Simulation summary

| compound | functional | remark | log10(kf/s⁻¹) at 200 °C, per site at unit coverages | log10(kf/s⁻¹) at 300 °C, per site at unit coverages | log10(kf/s⁻¹) at 400 °C, per site at unit coverages | base-10 logarithm of the per-site reverse rate constant in s⁻¹ at 300 °C and unit coverages |
|---|---|---|---|---|---|---|
| the reaction CCHCCHO* + O* → CCHCCO* + OH* on Ru(10-11) | harmonic transition-state theory on optB88-vdW//rev-vdW-DF2 | the same calculation in rev-vdW-DF2 missed its lab check on barriers | -6.0 | -2.6 | -0.3 | 1.3 |